Simulation summary

* tetragonal lithium alanate (LiAlH$_4$) in I4$_1$/a: DD-RSH-CAM calculated energy by which the lowest direct gap exceeds the band gap with the DD-RSH-CAM functional 0.00 eV
* trigonal Na$_3$AuF$_4$ in P-3m1: DD-RSH-CAM with spin-orbit coupling calculated energy by which the lowest direct gap exceeds the band gap with the DD-RSH-CAM functional 0.63 eV
* CsInSnCl6 in Pna21: DD-RSH-CAM with spin-orbit coupling calculated energy by which the lowest direct gap exceeds the band gap with the DD-RSH-CAM functional 0.00 eV
* cubic RbTlCl$_2$ in Fm-3m: DD-RSH-CAM with spin-orbit coupling calculated energy by which the lowest direct gap exceeds the band gap with the DD-RSH-CAM functional 0.46 eV